First-principles data

With DFT-HSE06, we obtain for the S-H pair (S$_{O}$–H$_{i}$) in monoclinic hafnia (charge 0, spin 1/2, on the O site with 3 Hf at a mean 2.08 Å, about C1 symmetry, nucleus: Hf with 6 O at 2.05 to 2.26 Å, 1 H at 2.36 Å and 1 S at 2.57 Å, 2.36 Å from the atom with the most spin) (remark: this charge is never the stable one; the isotropic part lacks core polarization) a ¹⁷⁷Hf isotropic hyperfine parameter a$_{iso}$ of -8.63 MHz and a ¹⁷⁷Hf anisotropic hyperfine parameter b (A∥ = a + 2b) of -0.66 MHz.

Calculations on an O atom (bonded to 3 In and 1 Ga at 1.95 to 2.32 Å) in amorphous phase of In-Ga-Zn-O with 2:3:1 cation stoichiometry (melt-quench model no. 4, without defects) with DFT-r2SCAN (remark: such values missed their lab check; a learned potential made the glass; the sign means little, as η is near 1) yield a C_Q(¹⁷O) of 3.36 MHz and an asymmetry parameter of the nuclear quadrupole interaction of 1.

Calculations on Ag in an interstitial position in α-aluminum oxide (#167) (charge +1, atom: O with 4 Al at 1.89 to 2.12 Å and 1 Ag at 2.18 Å, 2.2 Å from the defect) with r2SCAN ΔSCF (remark: such values missed their lab check; metastable, as the same atoms form a lower defect) yield an E$_{B}$(O 1s) − E$_{B}$(O 1s, perfect crystal) of 0.14 eV, an O 1s initial-state CLS vs. defect-free bulk of 0.65 eV and a ΔE$_{B}$(O 1s) due to final-state effects (vs. the pristine host) of -0.51 eV.

With B3LYP-D4/C-PCM, we obtain for the transition state in the aqueous cleavage of the Si-O bond of Si(OSiH3)(CH3)2-OSiH3 (a cluster model of a low-k organosilicate) by two HF (3 further explicit waters, etchant at 1 mol/L, its parts already together, direct path with no adduct; at this point: Si-F forms, Si-O breaks and 5 H transfers) a Si-O bond distance (bond to the leaving group) of 1.870 Å, an absolute value of the imaginary frequency of 488 1/cm, a length of the forming Si–F bond of 1.870 Å and an attack angle relative to the bond to the leaving group of 175 deg.